DFT results

crystal & symmetry & case & theory & average volume per atom [Å^3/atom] \\
\hline
Cs2HfCl4Br2 & #12 & +2% biaxial strain in the (100) plane & vdW-DF3-opt1 & 31.4 \\
ordered CdS0.75Se0.25 & #25 & - & r2SCAN+D4 & 25.9 \\
IrPd & #123 & - & r2SCAN+rVV10 & 14.3 \\
SrLaRu2Ge2 & #99 & - & LAK & 23.6 \\
MgZnCd2STe3 & Pm & - & HSE & 30.5 \\
ordered Sn2Se1.5S1.5 & #10 & - & rVV10 & 25.6 \\
MgTi5 & #187 & at 5 GPa & PET-OMAD-S (machine-learned potential) & 16.5 \\
CdSiPBi & I212121 & +2.4% uniaxial strain along [010] & r²SCAN & 26.9 \\
SrSiNb2O8 & #12 & - & HSE12s & 14.4 \\
ScRuGa & P-62m & - & MS0 & 16.2 \\
CsTaAs2 & #122 & - & r²SCAN & 38.1 \\
ZrRh2Zn & #225 & - & HSEsol+SOC & 14.9 \\